crystal, space group, system, theory, remark, result
magnesia, -, "V_{O} center, charge +1, spin 1/2, about Oh symmetry, nucleus: O with 6 Mg at 2.10 to 2.11 Å, 3.57 Å from the atom with the most spin, mean of 24 alike", r2SCAN on HSE06 geometries, in a test radical the isotropic part was over 25% off the all-electron value, isotropic hyperfine parameter a for ¹⁷O -0.79 MHz; A_dip(¹⁷O) (A∥ = A_iso + 2A_dip) -0.10 MHz
antipolar orthorhombic (Pbca) ZrO2 with Nb on 3.12% of the cation sites and N on 1.56% of the anion sites, -, "stress-free, one quasi-random Zr31NbO63N cell", r2SCAN+rVV10, -, effective coordination number of Nb 5.8; mean bond length around Nb 2.050 angstrom; effective coordination number of Zr 6.8; mean bond length around Zr 2.150 angstrom; effective coordination number of O 3.5; mean bond length around O 2.147 angstrom
"amorphous Si2N2O with 1.7 NH2, 3.4 OH and 3.4 NH per nm²", -, "reaction O-H* + HfCl4 → O-HfCl3* + HCl, 1.18 nm² cell", HSE06-D3(BJ)//r2SCAN+rVV10, r2SCAN+rVV10 missed its lab check on barriers; its edge-sharing tetrahedra may be unusually reactive; one patch of a glass that a learned potential made; the saddle may be that of another motion; the slab has a lower form, energy of the transition state with respect to the separated reactants -1.07 eV
the reaction Ru(CH3)* + H* → Ru* + CH4* on Ru(0001), -, -, harmonic transition-state theory on r2SCAN+rVV10//rev-vdW-DF2, "the same calculation in rev-vdW-DF2 missed its lab check on barriers; only an estimate, as no saddle converged", "log10 k_fwd (s⁻¹ per site, unit coverages) at 200 °C 3.2; log10 k_fwd (s⁻¹ per site, unit coverages) at 300 °C 4.9; log10 k_fwd (s⁻¹ per site, unit coverages) at 400 °C 6.1; log10 of the reverse rate constant in s⁻¹ at 300 °C, per site at unit coverages 8.8"
glassy InGaZnO₄, -, "Ga atom (bonded to 5 O; to 4 O without the defect; 2.32 Å from the defect) at interstitial H (charge +1; as a hydroxyl; nearest metals Ga at 2.3 Å, Zn at 2.6 Å, In at 2.8 Å, In at 2.9 Å and In at 3.0 Å)", r2SCAN meta-GGA, "not checked against measurements; a learned potential made the glass; includes a lasting rearrangement of the glass; without the cell's charged background, about 0.2 eV higher per unit of positive charge; with the core hole its sign may differ", "initial-state contribution to the Ga 1s binding energy shift from the average over Ga atoms in the defect-free film -0.04 eV; initial-state contribution to the Ga 1s binding energy shift, referenced to the same atom with no defect present -0.04 eV"
α-quartz SiO2, P3221, "F on O's site next to Ge on Si's site, charge 0, spin 1/2, about C1 symmetry, nucleus: Ge with 3 O at 1.75 to 1.77 Å, part of the defect and with the most spin", PBEsol on HSE06 geometries, the isotropic part lacks core polarization, a_iso(⁷³Ge) -678 MHz; uniaxial part (A∥ − A_iso)/2 of the Ge-73 hyperfine tensor -18.8 MHz
gas-phase dissociative electron attachment e⁻ + SiBr(NMe2) → Si(NMe2)⁻ + Br, -, -, B2GP-PLYP-D3(BJ)//ωB97X-D3(BJ), not checked against measurements; a ground state's spin is unsure, thermodynamic threshold energy at 0 K 3.70 eV
elementary step acac* + O* → CH₃C(O)CC(CH₃)O* + OH* on the (211) surface of iridium, -, acac: acetylacetonate, rev-vdW-DF2, a much lower path may exist, "TS C···H distance (bond cleavage) 1.32 angstrom; length of the forming H-O bond in the transition state 1.40 angstrom; imaginary frequency of the transition state (magnitude, rigid slab) 1090 cm^-1; net Bader charge on the adsorbate in the activated complex -1.02 e; zero-point energy correction to the forward activation energy -0.11 eV"
BH₂OH adsorbed on the Mo(111) surface, -, -, rev-vdW-DF2, -, shortest B–Mo bond length between adsorbate and surface 2.41 angstrom; shortest H–Mo bond length between adsorbate and surface 1.91 angstrom; shortest O–Mo bond length between adsorbate and surface 2.19 angstrom; B-H bond length of the adsorbed species 1.32 angstrom; B-O bond length of the adsorbed species 1.53 angstrom; O-H bond length of the adsorbed species 0.98 angstrom
β-Si₃N₄(0001) slab terminated by 6.0 NH₂ and 6.0 NH per square nanometer of surface, -, "N atom (in C6H20N4Ta; bonded to 2 C and Ta; one of 3 alike) of the adsorbed product of the step N-Ta(NMe2)4* + NH3 → N-Ta(NH2)(NMe2)3* + HNMe2 (earlier: Ta(NMe2)5 binds at N-H and loses NMe2 as HNMe2), adsorbed at an areal density of 0.67/nm²", r2SCAN ΔSCF on r2SCAN+rVV10 geometries, "its lab check passed, but had no case like this; the product may have lower forms", binding energy Eb of the nitrogen 1s level with respect to the vacuum level of the surface without adsorbates (calibrated to one measured line) 401.97 eV; ΔBE(N 1s) vs. the substrate peak 1.55 eV; N 1s initial-state shift vs. the substrate line 1.38 eV; final-state contribution to the N 1s core-level shift relative to the substrate peak 0.17 eV
elementary step Al(C₂H₅)₂* + RuCl₄* → Al(C₂H₅)₂Cl* + RuCl₃* on Al-terminated RuAl(100), -, -, harmonic transition-state theory on r2SCAN+rVV10//rev-vdW-DF2, the same calculation in rev-vdW-DF2 missed its lab check on barriers, "log10 k_fwd (s⁻¹ per site, unit coverages) at 200 °C 9.5; log10 k_fwd (s⁻¹ per site, unit coverages) at 300 °C 10.0; log10 k_fwd (s⁻¹ per site, unit coverages) at 400 °C 10.4"
a free-standing (110) film of 8 cation layers cut from polar orthorhombic (Pca21) ZrO2, -, "polar axis c, with 2 × (O replaced by 2 F) on each face per 37 Å² cell", r2SCAN+rVV10, not checked against measurements, "distance between cation planes 1 and 2, counting inward from the surface (average of top and bottom faces) 1.664 angstrom; distance between cation planes 2 and 3, counting inward from the surface (average of top and bottom faces) 2.019 angstrom; distance between cation planes 3 and 4, counting inward from the surface (average of top and bottom faces) 1.643 angstrom; distance between cation planes 4 and 5, counting inward from the surface (average of top and bottom faces) 2.028 angstrom"
hydrogen abstraction from H₂O* by hfac* yielding OH* and Hhfac* on the (211) face of rhodium, -, "Hhfac: hexafluoroacetylacetone (enol), hfac: hexafluoroacetylacetonate", optB88-vdW//rev-vdW-DF2, the same calculation in rev-vdW-DF2 missed its lab check, transition-state energy relative to the separately adsorbed reactants 0.39 eV
"regular C-C bond site near the 4H-SiC/SiO₂ interface (polar (0001)/(000-1) faces, model 4)", -, "1.1 Å into the 4H-SiC from interface 1, the Si face, (0001), of 4H-SiC against SiO2, at a site bonded to 1 C + 3 Si", HISS, one site in one model; the same calculation in HSE06 missed its lab check, defect effective U parameter centered on charge state -1 -0.48 eV
silicon (100) surface in the 2×1 reconstruction with one fluorine atom at each end of every dimer, -, "etch step (*Si)2(*SiF)SiF + F2(g) → (*Si)(*SiF)SiF2 + *SiF (F2 breaking the Si-Si back bond; biaxially strained by +2%), 1.23 nm² supercell", r2SCAN+rVV10, not checked against measurements, product energy relative to the separated reactants -7.36 eV
gaseous TaF5(thf), -, thf: tetrahydrofuran, PBE0-D3(BJ), -, "r_min(Ta–F), centre to ligand 1.846 angstrom; longest Ta–F coordination distance at the Ta center 1.883 angstrom; Ta-L bond length (L bound through O) 2.193 angstrom; IAO atomic charge at the Ta center 2.21 e; Bader charge of the central Ta atom 3.29 e"